We ran r2SCAN meta-GGA on ScZr3C4 in P2/c and found that its unscreened free-carrier plasma energy ħω_p is 4.85 eV, its lowest principal unscreened plasma frequency is 4.78 eV, its lowest bulk plasmon energy is 14.46 eV, its localized surface plasmon resonance quality factor −ε1/ε2 at 633 nm is 0.16, its αs (opaque sample) is 45 % and its luminous transmittance of a 10 nm thick film is 38 %.